First-principles data

LuHf4N5 (I4/m)
functional: r2SCAN
calculated band gap: 0.0 eV